crystal & symmetry & theory & volume [Å³ per atom] \\
\hline
IrPdTe$_3$ & Cmc2$_1$ & r²SCAN & 23.5 \\
Cu$_{14}$PtPd & Amm2 & r²SCAN & 12.0 \\